Mo replacing Ta (Mo_{Ta}) in TaTi3Si2Ge2 [No. 25] (1 in 4) was studied in HSE06, where its DOS within ~0.4 eV of EF equals 0.384 states/eV per atom.
Hf4Nb2C3N3 [P2/m] was studied in PBEsol, where its DOS within ~0.4 eV of EF equals 0.279 states/eV per atom.
MgYAl4 [No. 164] was studied in HSEsol, where its DOS within ~0.4 eV of EF equals 0.388 states/eV per atom.
Within optB88-vdW, Ba4Rh2AgAuN2 [No. 139] is found to have a DOS within ~0.4 eV of EF of 0.427 states/eV per atom, a GH of 29.85 GPa, a VRH Young's modulus of 77.04 GPa, a Poisson's ratio (Voigt–Reuss–Hill average) of 0.290, a longitudinal wave velocity of the polycrystalline aggregate of 3.807 km s⁻¹ and a S-wave velocity of the polycrystalline material of 2.069 km s⁻¹.